First-principles data

With r²SCAN, we obtain for N on O's site in amorphous InGaZnO4 (cooled at 270 K/ps) (at an O site originally bonded to Ga at 1.83 Å, Zn at 2.02 Å, In at 2.14 Å, In at 2.21 Å) (remark: a learned potential made the glass; not checked against measurements, and a related check on crystals missed; the RPA puts such levels lower in energy; one site in one model) a transition level (+1/-1) below E_c of 1.02 eV.

With DD-PBE0, we obtain for the N_O defect in a-In-Zn-O (In/Zn = 1/1) (at the oxygen position bound to zinc at 1.92, 1.96 and 2.04 Å and to indium at 2.21 Å before defect formation) (remark: a learned potential made the glass; not checked against measurements, and a related check on crystals missed; a single hole may be bound too weakly; one site in one model; includes a lasting rearrangement of the glass) a donor level (+1/0) below E_c of 0.12 eV and a donor level (+1/0) above E_v of 2.49 eV.

Calculations on N on O's site in amorphous In-Ga-Zn oxide (In:Ga:Zn = 1:2:1) (at an O site originally bonded to Ga at 1.84 Å, Ga at 1.93 Å, In at 2.10 Å, Zn at 2.30 Å) with HISS (remark: a learned potential made the glass; not checked against measurements, and a related check on crystals missed; one site in one model) yield a transition level (+1/-1) below E_c of 1.45 eV and a transition level (+1/-1) above E_v of 2.13 eV.

Calculations on N on O's site in amorphous In-Ga-Zn oxide (In:Ga:Zn = 1:1:2) (at an O site originally bonded to Zn at 1.96 Å, Zn at 1.97 Å, Zn at 2.12 Å, In at 2.17 Å) with HSE (remark: a learned potential made the glass; not checked against measurements, and a related check on crystals missed; the RPA puts such levels lower in energy; one site in one model) yield a transition level (+1/-1) below E_c of 1.21 eV.

With r²SCAN, we obtain for substitutional N at the O site in a-InGaZnO with In:Ga:Zn = 3:1:1 (O site, defect-free cell: d(O–Ga) = 1.86 Å, d(O–Zn) = 2.06 Å, d(O–In) = 2.34, 2.48 Å) (remark: a learned potential made the glass; not checked against measurements, and a related check on crystals missed; a single hole may be bound too weakly; one site in one model) a donor level (+1/0) below E_c of 0.05 eV, an acceptor level (0/-1) below E_c of 0.24 eV, a donor level (+1/0) above E_v of 1.18 eV and an acceptor level (0/-1) above E_v of 0.99 eV.

With HSE06 (relaxed in HSE06), we obtain for the N_O defect in a-In-Zn-O (In/Zn = 1/3) (at the oxygen position bound to zinc at 1.95, 2.00 and 2.03 Å and to indium at 2.05 Å before defect formation) (remark: a learned potential made the glass; not checked against measurements, and a related check on crystals missed; the RPA puts such levels lower in energy; one site in one model) a transition level (+1/-1) below E_c of 0.76 eV.

Calculations on the N_O defect in a-In-Zn-O (In/Zn = 5/1) (O site with Zn–O = 2.07 Å and In–O = 2.16, 2.19, 2.33 Å before defect formation) with r²SCAN (remark: a learned potential made the glass; not checked against measurements, and a related check on crystals missed; a single hole may be bound too weakly; one site in one model; includes a lasting rearrangement of the glass) yield a donor level (+1/0) below E_c of -0.07 eV and a donor level (+1/0) above E_v of 1.02 eV.

With HSE06 (relaxed in HSE06), we obtain for the molecular O₂ interstitial defect in amorphous InZnO (In/Zn = 1/2) (at a site beside a void where it rests at charge 0 as a triplet O2 molecule, with O bonded to Zn at 2.17 Å, Zn at 2.43 Å, and O bonded to no metal) (remark: a learned potential made the glass; not checked against measurements, and a related check on crystals missed; one site in one model) a transition level (0/-2) below E_c of 0.52 eV, an acceptor level (0/-1) below E_c of 0.95 eV and a double acceptor level (-1/-2) below E_c of 0.10 eV.

Calculations on O interstitial in amorphous In-Ga-Zn-O (In:Ga:Zn = 4:1:1) (site optimized at q = 0 to a peroxide unit, with In neighbors 2.10 and 2.37 Å from one O and 2.23 and 2.28 Å from the other) with r²SCAN (remark: a learned potential made the glass; not checked against measurements, and a related check on crystals missed; the RPA puts such levels lower in energy; one site in one model) yield a transition level (0/-2) below E_c of 0.83 eV.

With HSE, we obtain for self-trapped holes (peroxide, charge state +2) in amorphous In-Ga-O (In:Ga = 3:1) (within a few Å of a VBM O site, initial bonds: O–In 2.02 Å, O–In 2.05 Å, O–In 2.10 Å) (remark: a learned potential made the glass; not checked against measurements, and a related check on crystals missed; one site in one model) a transition level (+2/0) below E_c of 1.36 eV and a transition level (+2/0) above E_v of 1.00 eV.

With HISS, we obtain for the Cl_O defect in a-Ga-Zn-O (Ga/Zn = 2/1) (on a threefold-coordinated O site with Ga neighbors at 1.84, 1.86 and 1.87 Å in the pristine host) (remark: a learned potential made the glass; not checked against measurements; one site in one model; the ion has left its site, so it's more like an interstitial near a neutral vacancy) a transition level (+1/-1) below E_c of 0.88 eV.

Calculations on interstitial O in amorphous Ga-Zn oxide (Ga:Zn = 1:5) (at a site where it rests at charge 0 as a peroxide ion, with O bonded to Zn at 1.93 Å, Zn at 2.08 Å, and O bonded to Zn at 1.94 Å, Zn at 1.98 Å) with HSE (remark: a learned potential made the glass; not checked against measurements, and a related check on crystals missed; the RPA puts such levels lower in energy; one site in one model; includes a lasting rearrangement of the glass) yield a transition level (0/-2) below E_c of 1.19 eV.